{"formula": "reaction Mo(N(CH3)2)2* + O* → Mo(CH3NCH2)(N(CH3)2)* + OH* on Mo(111)", "xc": "rev-vdW-DF2", "remark": "this method puts whole depositions too far uphill", "reaction energy for separately adsorbed reactants and products [eV]": 0.45}
{"formula": "splitting of surface-bound C2H2 into 2 surface-bound CH fragments on ruthenium(0001) with a pre-existing oxygen coverage of 3.9 atoms per nm²", "case": "surface cell area 1.02 nm²", "xc": "RPBE//rev-vdW-DF2", "remark": "not checked against measurements", "reaction energy for separately adsorbed reactants and products [eV]": 0.07}
{"formula": "Si(110), with one H on each top Si atom", "case": "etch step (*Si)(*SiH)SiF2 → the surface without it + SiF2(g) (SiF2 leaving; once the site has reacted with 1 HF), 1.25 nm² cell", "xc": "rev-vdW-DF2//r2SCAN+rVV10", "remark": "r2SCAN+rVV10 missed its lab check on desorption", "energy of reaction to form the isolated products [eV]": 1.54, "desorption energy of the gas-phase product [eV]": 0.28}
{"formula": "bare W(110) slab", "case": "reaction [C2H6N]* + HfI4 → I* + [C2H6N]HfI3 at a full inhibitor layer of bis(dimethylamino)dimethylsilane (bound by SiMe2(NMe2)2 → SiC4H12N* + C2H6N*; 1.3 per nm²), 1.48 nm² supercell", "xc": "optB88-vdW//r2SCAN+rVV10", "remark": "not checked against measurements", "ΔE_rxn (separated reactants → adsorbed products) [eV]": -1.47, "energy of the separated products relative to the separated reactants [eV]": -0.53}